Simulation summary

GFN1-xTB (tight binding) run on Pd [Fm-3m] finished: G_Hill = 8.46 GPa, E_VRH = 24.92 GPa, elastic tensor component C11 = 151.0 GPa, elastic tensor component C12 = 148.4 GPa, elastic tensor component C44 = 22.53 GPa, Poisson's ratio from the Hill-averaged bulk and shear moduli = 0.472 [observed: shear modulus 44.1 GPa (polycrystal, 293 K), Young's modulus 112 GPa, C11 227.1 GPa (single crystal, 300 K), C12 176.1 GPa (0 K, adiabatic), C44 70.77 GPa (single crystal, 220 K), Poisson's ratio 0.393 (polycrystal, static optical interferometry)]